DFT results

[TASK] Ge dangling bond (backed by three Si) with added OH near the interface of SiO2 on relaxed Si0.75Ge0.25(001), 0.6 Å from interface 2 on the Si₀.₇₅Ge₀.₂₅ side (remark: one site in one model; shallow levels aren't counted; a lower structure may be missing): stable charge across the gap of Si0.75Ge0.25 = 0.00 e